DFT results

compound; space group; theory; result
tetragonal ThPbTe; P4/nmm; r2SCAN; electrical resistivity of a square nanowire 8 nm wide at 300 K (r2SCAN) 33.8 μΩ cm
trigonal Ta3CN; P3m1; r2SCAN; total magnetic moment per atom 0.00 μB per atom
trigonal BaSnB2O6; P312; r2SCAN; "crystallographic density D_x 4.76 g/cm3; E_compound − E_competing phases 81 meV/atom; atomization energy per atom 6.00 eV per atom"
monoclinic GaCsH3; C2/m; r2SCAN+rVV10; calculated E_g 3.56 eV
cubic Tc3Re; Pm-3m; derived from r2SCAN and from Eliashberg theory (on PBEsol's linear response); superconducting thermodynamic critical field B_c at T = 0 K 299 mT
γ-SnF2; -; r2SCAN with spin-orbit coupling; "r²SCAN spin-splitting energy ΔE at the VBM 0.000 meV; α_R (VBM, r2SCAN) 0.01 eV Å; r²SCAN spin-splitting energy ΔE at the CBM 0.000 meV; valence-band-edge valley splitting calculated with r²SCAN 0.000 meV"
trigonal BiSrCsO3; P3; r2SCAN; r2SCAN electronic dielectric constant 3.46
ThBi; Pm-3m; PBEsol; "logarithmically averaged phonon energy ħω_log 6.3 meV; defect-free London length λ_L 65 nm; intrinsic coherence length ξ_0 88 nm; superconducting gap anisotropy on the Fermi surface 86 %; product λ⟨ω²⟩ of EPC constant and mean square phonon frequency 47 meV²"
tetragonal Al2InRbTe4; I422; r2SCAN+rVV10; "frequency of the lowest-lying optic mode at the zone centre -28 cm^-1; highest optical phonon frequency for q → 0 including the nonanalytic term 340 cm^-1"
Mg2ZnWN4; Pmn21; HSE06; calculated E_g 4.36 eV
Zr2CuSb3; P-4m2; r2SCAN, from the optical spectrum; plasma frequency of the conduction electrons 3.58 eV
PdSbAs; P213; r2SCAN, from the Fermi surface; ⟨ω_p⟩ 2.51 eV